Computed values

silver chromite (AgCrO<sub>2</sub>) (No. 12), (100)-plane biaxial strain: -2%
functional: optB88-vdW
theoretical band gap: 0.82 eV
observed: unstrained AgCrO2 (R-3m): band gap = 1.68 eV

Mg2ZrTiO6 (P4/mmm)
functional: rigid-ion Morse (force field)
elastic stiffness constant C<sub>44</sub>: 72.19 GPa

iron (Fe) (No. 139), -0.8% uniaxial strain parallel to [100]
functional: r²SCAN
density of states within about 0.4 eV of the Fermi energy: 1.082 states/eV per atom
maximum site-projected spin moment: 2.480 Bohr magnetons
strain energy per atom: 1.090 meV/atom
tension-positive uniaxial stress: -3.386 GPa
observed: unstrained Fe (γ (fcc)): ordered moment = 0.7 μB (for Fe, precipitates in fcc copper, 1.5-4.6 K, neutron diffraction)

V2RuFe (P4/mmm), +0.8% biaxial strain in the (100) plane
functional: RPBE
magnetic moment per atom: 0.31 μB/atom